Computed values

Task: estimate the LAK result for Mg2Ni3P (R-3m) (remark: not checked against measurements).
Answer: ballistic conductance per unit area across the (0001) plane 1.00 ×10¹⁵ S/m², ballistic conductance per unit area across the (10-10) plane 0.521 ×10¹⁵ S/m², ballistic conductance per unit area across the (11-20) plane 0.505 ×10¹⁵ S/m², ballistic conductance per unit area across the (10-11) plane 0.564 ×10¹⁵ S/m² and mean ballistic G/A, averaged over all planes 0.698 ×10¹⁵ S/m²

Q: What does HSE06+D3(BJ)//r2SCAN+rVV10 give for a single W adatom on bare bixbyite In2O3(111) (including reactions with the surface) (remark: the same calculation in r2SCAN+rVV10 missed its lab check; it reacts with the surface, and a lower structure may well be missing)?
A: The E_b = E_slab + E_atom − E_slab+atom is 6.65 eV.

Task: estimate the ωB97M-V/C-PCM//B3LYP-D4 result for the reaction of the SiO2 model cluster Si(OSiH3)2(OH)-OSiH3 with two molecules of HF in water that breaks the Si–O bond (associative mechanism, 3 additional explicit waters, preformed etchant complex at 1 mol/L) (remark: this method missed its lab check).
Answer: free energy of activation ΔG_act (25 °C, max. rise from reactants or any prior minimum) 72.2 kJ mol⁻¹ and log10 of the Eyring rate constant per bond (s⁻¹) at 25 °C and 1 M preassociated etchant 0.1

Q: What does r2SCAN+rVV10 with HSE06 band edges give for Ru on Al's site in AlSb (F-43m) (remark: spin-orbit coupling matters here, and is left out; less sure for a partly filled d or f shell)?
A: The transition level ε(0/1+) measured from the VBM is 0.69 eV and the transition level ε(0/1+) measured down from the CBM is 1.06 eV.

Task: estimate the HSE06 ΔSCF on r2SCAN+rVV10 geometries result for a B atom (bonded to 3 F, and to O of the surface) of intact adsorbed BF3 on OH-terminated 4H-SiC(0001) (one OH per surface Si atom) (adsorbed at an areal density of 1.02/nm²) (remark: not checked against measurements; an idealized termination).
Answer: B 1s core-level shift with respect to B bound to 3 F atoms in gaseous BF3 -3.54 eV

Q: What does HSE06 give for TiNiSi-type LaPtSn (after r2SCAN structural relaxation, unit cell with b < a < c)?
A: The a-axis ρ₀λ figure of merit in the constant-mean-free-path approximation is 33.1 ×10⁻¹⁶ Ω m², the ρλ along the b axis at constant λ is 12.9 ×10⁻¹⁶ Ω m², the ρ₀λ product along c (constant mean free path approximation) is 30.0 ×10⁻¹⁶ Ω m² and the ρ_0λ from the directionally averaged conductivity in the constant-mean-free-path approximation is 21.3 ×10⁻¹⁶ Ω m².

Q: What does r2SCAN+rVV10 give for a wurtzite-phase Al0.67Sc0.33N(0001) layer between two platinum (111) contacts held at the same potential (8 cation planes thick, ordered alloy with zigzag chains of the rarer cation, fcc Pt strained to fit the film, single domain, with 1 N added for each outermost cation at its top interface, polarized away from the top interface, planes counted from the interface that the polarization points away from) (remark: not checked against measurements; an interface reacted)?
A: The DOS(E_F) of cation plane 7 is 0.012 per eV per cation and the DOS(E_F) of cation plane 8 is 0.019 per eV per cation.

Task: estimate the HSE06 on r2SCAN geometries result for an In atom (bonded to 5 O and 1 H; to 6 O without the defect; 1.97 Å from the defect) at an O vacancy holding two H (charge 0; as two H on metals; the missing O was bonded to 1 In and 2 Ga; nearest metals Ga at 1.8 Å, In at 2.1 Å, Ga at 2.9 Å, Ga at 3.0 Å and Ga at 3.3 Å) in a-In-Ga-O (cation ratio In:Ga = 1:1) (remark: such values missed their lab check, which had only other elements; a learned potential made the glass; includes a lasting rearrangement of the glass; the sign means little, as η is near 1).
Answer: C_Q(¹¹⁵In) -217 MHz